First-principles data

| crystal | space group | system | method | remark | result |
|---|---|---|---|---|---|
| monoclinic hafnium oxide | P21/c | Al incorporated on the Hf sublattice paired with a vacancy on the O sublattice, on the O site with 4 Hf neighbours at a mean 2.20 Å, net spin 1 μB at charge 0 and 0 μB at charge -1, in a metastable form at charge 0 | DD-r²SCAN | such values missed their lab check | vertical emission energy for radiative electron capture at charge state 0 0.90 eV; vertical photoionization energy for electron emission from charge state -1 2.94 eV |
| diamond cubic silicon | Fd-3m | substitutional Te paired with an interstitial C atom, net spin 0 μB at charge +2 and 1 μB at charge +1 | HISS | such values missed their lab check | vertical emission energy for radiative electron capture at charge state +2 0.56 eV; E_opt (vertical), hole photoionization to the valence band from charge +2 0.87 eV |